H3Si–OCH3 by CCSD(T) at the basis limit -> energy required to break the Si-O bond 4.814 eV, reaction energy with atomic fluorine -1.716 eV, ΔE_rxn (with CF radical) -3.356 eV